DFT results

HSE06 hybrid DFT predicts that a PdK2S2(010) slab (Cmc21) (17.2 Å film) has an avg. NN distance rNN of 2.654 angstrom, a distance between the top and bottom atomic planes of the slab of 16.17 angstrom and a shortest nearest-neighbor distance of 2.360 angstrom. DFT (PBEsol) predicts that a PtMnGe(11-20) slab (P-6m2) (6.4 Å film) has an avg. NN distance rNN of 2.527 angstrom, a distance between the top and bottom atomic planes of the slab of 4.748 angstrom and a shortest nearest-neighbor distance of 2.433 angstrom. r2SCAN meta-GGA predicts that the (100) surface of LaAuN (P4/nmm) (5.5 Å film) has an avg. NN distance rNN of 2.257 angstrom, a distance between the top and bottom atomic planes of the slab of 3.457 angstrom and a shortest nearest-neighbor distance of 2.098 angstrom. r2SCAN meta-GGA predicts that the (110) surface of TaNbNi (Fmmm) (6.3 Å film) has an avg. NN distance rNN of 2.517 angstrom, a distance between the top and bottom atomic planes of the slab of 5.129 angstrom and a shortest nearest-neighbor distance of 2.454 angstrom. r2SCAN+rVV10 gives a nanosheet of Nb4GeSe8 (C2/m) (1 layer) an avg. NN distance rNN of 2.603 angstrom, a thickness d from the bottommost to the topmost atom of 10.44 angstrom, an a of 3.489 angstrom and a unit-cell edge length b of 6.026 angstrom. r2SCAN meta-GGA gives a Ga10NiLa2(101) slab (I4/mmm) (12.7 Å film) an avg. NN distance rNN of 2.606 angstrom, a distance between the top and bottom atomic planes of the slab of 12.30 angstrom and a shortest nearest-neighbor distance of 2.356 angstrom. HSE06 hybrid DFT gives a Cu2BaSb2Se6(010) slab (P-1) (13.6 Å film) an avg. NN distance rNN of 2.510 angstrom, a distance between the top and bottom atomic planes of the slab of 11.89 angstrom and a shortest nearest-neighbor distance of 2.382 angstrom. DFT (PBEsol) predicts that an In4Au5Co(010) slab (Cm) (4.4 Å film) has an avg. NN distance rNN of 2.651 angstrom, a distance between the top and bottom atomic planes of the slab of 3.063 angstrom and a shortest nearest-neighbor distance of 2.509 angstrom. r2SCAN meta-GGA predicts that a CoRhP(101) slab (P4/nmm) (9.0 Å film) has an avg. NN distance rNN of 2.240 angstrom, a distance between the top and bottom atomic planes of the slab of 7.751 angstrom and a shortest nearest-neighbor distance of 2.194 angstrom. r2SCAN meta-GGA predicts that an IrRu2(10-10) slab (P-3m1) (4.7 Å film) has an avg. NN distance rNN of 2.586 angstrom, a distance between the top and bottom atomic planes of the slab of 2.898 angstrom and a shortest nearest-neighbor distance of 2.564 angstrom. r2SCAN meta-GGA gives an Ag3SF2(010) slab (Immm) (4.9 Å film) an avg. NN distance rNN of 2.390 angstrom, a distance between the top and bottom atomic planes of the slab of 3.167 angstrom and a shortest nearest-neighbor distance of 2.354 angstrom. r2SCAN meta-GGA gives an Ag4Sr(100) slab (I4/mmm) (8.6 Å film) an avg. NN distance rNN of 2.832 angstrom, a distance between the top and bottom atomic planes of the slab of 6.972 angstrom and a shortest nearest-neighbor distance of 2.662 angstrom. r2SCAN meta-GGA gives a CuNiLa2O6(11-20) slab (R-3) (10.9 Å film) an avg. NN distance rNN of 1.980 angstrom, a distance between the top and bottom atomic planes of the slab of 10.17 angstrom and a shortest nearest-neighbor distance of 1.806 angstrom. HSE06 hybrid DFT predicts that a Cd3S2Te(100) slab (Imm2) (4.3 Å film) has an avg. NN distance rNN of 2.514 angstrom, a distance between the top and bottom atomic planes of the slab of 3.346 angstrom and a shortest nearest-neighbor distance of 2.462 angstrom. DFT (PBEsol) predicts that a slab model of the (110) surface of NiRh2Cs2S4 (about 8 Å thick (on the ordered crystal's own axes), with Se for the outermost S) has an avg. NN distance rNN of 2.509 angstrom, a thickness d from the bottommost to the topmost atom of 6.609 angstrom and a distance from a substituent to the closest unsubstituted atom of the slab of 2.304 angstrom. DFT (PBEsol) predicts that the (100) surface of BaCrS2 (P4/nmm) (6.8 Å film) has an avg. NN distance rNN of 2.527 angstrom, a distance between the top and bottom atomic planes of the slab of 4.728 angstrom and a shortest nearest-neighbor distance of 2.313 angstrom. DFT (PBEsol) gives a slab model of the (001) surface of CoLaGe2 (about 8 Å thick, with Ni for the outermost Co) an avg. NN distance rNN of 2.549 angstrom, a thickness d from the bottommost to the topmost atom of 6.428 angstrom and a distance from a substituent to the closest unsubstituted atom of the slab of 2.353 angstrom. r2SCAN meta-GGA predicts that an AlGaAu2Ba(100) slab (P4/nmm) (6.9 Å film) has an avg. NN distance rNN of 2.765 angstrom, a distance between the top and bottom atomic planes of the slab of 4.999 angstrom and a shortest nearest-neighbor distance of 2.500 angstrom. r2SCAN meta-GGA predicts that a GaLa3O(110) slab (C2/m) (12.4 Å film) has an avg. NN distance rNN of 2.582 angstrom, a distance between the top and bottom atomic planes of the slab of 11.73 angstrom and a shortest nearest-neighbor distance of 2.252 angstrom. r2SCAN meta-GGA predicts that a Cu2Nb(11-20) slab (P6/mmm) (10.6 Å film) has an avg. NN distance rNN of 2.499 angstrom, a distance between the top and bottom atomic planes of the slab of 8.597 angstrom and a shortest nearest-neighbor distance of 2.422 angstrom. r2SCAN meta-GGA gives a Mo2WGe6(100) slab (Fmmm) (9.3 Å film) an avg. NN distance rNN of 2.584 angstrom, a distance between the top and bottom atomic planes of the slab of 7.211 angstrom and a shortest nearest-neighbor distance of 2.555 angstrom. r2SCAN meta-GGA predicts that a TlPbRbBr6(11-20) slab (P312) (11.3 Å film) has an avg. NN distance rNN of 2.806 angstrom, a distance between the top and bottom atomic planes of the slab of 11.18 angstrom and a shortest nearest-neighbor distance of 2.566 angstrom. r2SCAN meta-GGA gives an AlWTaTi(110) slab (F-43m) (9.0 Å film) an avg. NN distance rNN of 2.700 angstrom, a distance between the top and bottom atomic planes of the slab of 6.819 angstrom and a shortest nearest-neighbor distance of 2.618 angstrom. DFT (PBEsol) gives an Ir4FeRu(110) slab (Pmmm) (8.7 Å film) an avg. NN distance rNN of 2.609 angstrom, a distance between the top and bottom atomic planes of the slab of 6.462 angstrom and a shortest nearest-neighbor distance of 2.581 angstrom. DFT (PBEsol) gives a slab model of the (101) surface of Zn3TiZr2 (about 12 Å thick ({310} on the underlying cubic axes), with Cu for the outermost Zn) an avg. NN distance rNN of 2.737 angstrom, a thickness d from the bottommost to the topmost atom of 11.16 angstrom and a distance from a substituent to the closest unsubstituted atom of the slab of 2.664 angstrom. r2SCAN meta-GGA gives a Zn2NiSc3(110) slab (P4/mmm) (4.6 Å film) an avg. NN distance rNN of 2.631 angstrom, a distance between the top and bottom atomic planes of the slab of 2.571 angstrom and a shortest nearest-neighbor distance of 2.467 angstrom. r2SCAN meta-GGA predicts that an Al2Ir6B(111) slab (Fm-3m) (4.5 Å film) has an avg. NN distance rNN of 2.176 angstrom, a distance between the top and bottom atomic planes of the slab of 2.203 angstrom and a shortest nearest-neighbor distance of 2.043 angstrom. r2SCAN meta-GGA gives an Ag4BaSb2(100) slab (P42/mnm) (8.5 Å film) an avg. NN distance rNN of 2.849 angstrom, a distance between the top and bottom atomic planes of the slab of 7.861 angstrom and a shortest nearest-neighbor distance of 2.652 angstrom. r2SCAN meta-GGA gives a La2CaAs2(100) slab (P4/mbm) (4.0 Å film) an avg. NN distance rNN of 2.859 angstrom, a distance between the top and bottom atomic planes of the slab of 2.599 angstrom and a shortest nearest-neighbor distance of 2.804 angstrom. r2SCAN meta-GGA predicts that a Mo2Ta2CN(10-10) slab (P-3m1) (13.4 Å film) has an avg. NN distance rNN of 2.105 angstrom, a distance between the top and bottom atomic planes of the slab of 12.03 angstrom and a shortest nearest-neighbor distance of 1.960 angstrom. r2SCAN meta-GGA predicts that the (110) surface of Ti2NbIn (P4/mmm) (7.1 Å film) has an avg. NN distance rNN of 2.778 angstrom, a distance between the top and bottom atomic planes of the slab of 5.020 angstrom and a shortest nearest-neighbor distance of 2.705 angstrom. r2SCAN meta-GGA gives an AlAg2Ti(110) slab (P4/mmm) (4.2 Å film) an avg. NN distance rNN of 2.671 angstrom, a distance between the top and bottom atomic planes of the slab of 2.367 angstrom and a shortest nearest-neighbor distance of 2.662 angstrom.